formula & symmetry & case & theory & remark & result \\
\hline
clean (110) surface of tungsten & - & reaction Ru(tmm)(CO)3 → Ru(tmm)(CO)2* + CO* (Ru(tmm)(CO)3 = tricarbonyl(trimethylenemethane)ruthenium) at a full inhibitor layer of butanal (bound by butanal → C4H7O* + ½ H2; 4.0 per nm²), lateral cell area: 1.48 nm² & optB88-vdW//r2SCAN+rVV10 & not checked against measurements; the inhibitors move aside, over an unknown barrier & E_TS relative to the separated reactants 0.93 eV; activation barrier from the adsorbed state 1.47 eV; ΔE_TS, inhibited minus uninhibited surface, each at its best site 5.48 eV; ΔE_rxn (separated reactants → adsorbed products) -0.10 eV \\
Nb3Au2 & No. 139 & r2SCAN lattice parameters and atomic positions & HSE06 hybrid DFT & - & a-axis ρ₀λ figure of merit in the constant-mean-free-path approximation 11.2 ×10⁻¹⁶ Ω m²; ρ₀λ product along c (constant mean free path approximation) 19.6 ×10⁻¹⁶ Ω m²; ρλ (constant λ, from direction-averaged σ) 13.1 ×10⁻¹⁶ Ω m² \\
hydroxylated monoclinic HfO2 (001) facet with 7.6 μ-OH groups per nm² & - & surface O atom (bonded to 2 Hf, and to Mo of the adsorbate; 0.9 Å below the adsorbate-free surface's top heavy atom) beside the adsorbed product of the step O-H* + MoO2Cl2 → O-MoO2Cl* + HCl, at a coverage of 0.95/nm² & PBEsol ΔSCF on r2SCAN+rVV10 geometries & its lab check passed, but had no case like this; the product may have lower forms & O 1s core-electron binding energy (CEBE) from the adsorbate-free substrate's vacuum level on a scale anchored to one measured line 534.85 eV; O 1s chemical shift referenced to the substrate's own O 1s line -0.56 eV \\
SnCl4 on trimethylsilylated α-cristobalite SiO2(101) (2.4 OSiMe3 and 2.4 OH per nm²) & - & adsorbed without dissociation, 0.61/nm² & rev-vdW-DF2//r2SCAN+rVV10 & not checked against measurements; distant slab atoms move, so it may depend on the cell's size; one of several forms of this termination & adsorption energy, defined as E(adsorbate/surface) − E(surface) − E(free adsorbate) -0.40 eV \\
polar orthorhombic (Pca21) HfO2 with Bi on 6.25% of the cation sites and compensating vacancies on 1.56% of the O sites & - & 0 GPa, Hf30Bi2O63 quasirandom supercell, single configuration & DFT-LDA & not checked against measurements & computed E_g (counting any defect levels) 2.51 eV \\
the gas-phase oxidative addition Ru(dmbd)(CO)2 + H2 → RuH2(dmbd)(CO)2 & - & dmbd: 2,3-dimethylbutadiene & r2SCAN-D4//ωB97X-D3(BJ) & the same calculation in ωB97M-V missed its lab check on activation energies; a lower saddle may exist & enthalpy of the singlet transition state for step 2 of 2 relative to the separated reactants at 298 K -51.8 kJ mol⁻¹ \\
gas-phase dissociation SiPh(OMe)3⁺ → Si(OMe)3 + Ph⁺ & - & - & ωB97M-V//ωB97X-D3(BJ) & not checked against measurements & dissociation energy at 0 K 4.07 eV \\
clean α-Al2O3(0001) surface & - & C atom (bonded to 3 H and Al, and to Al of the surface; one of 3 alike) of intact adsorbed AlMe3, at a coverage of 0.73/nm² & r2SCAN ΔSCF on r2SCAN+rVV10 geometries & its lab check passed, but had no case like this; at best metastable, as a reacted form is lower & C 1s core-electron binding energy (CEBE) from the adsorbate-free substrate's vacuum level on a scale anchored to one measured line 289.58 eV \\